Computed values

## BaSrCuGeSi2 [Fmmm]
r2SCAN meta-GGA results
free-carrier plasma frequency: 1.62 eV
root mean square (RMS) electron velocity on the Fermi surface: 4.16 ×10⁵ m/s
ρλ: 79.5 ×10⁻¹⁶ Ω m²
min. plasma freq.: 1.22 eV
highest plasma frequency ωp in any direction: 1.79 eV
figure of merit ρλ along the optimal transport axis: 63.9 ×10⁻¹⁶ Ω m²

## TaMnPt2 [Pmmm]
r2SCAN meta-GGA results
magnetic moment per atom: 0.00 μB per atom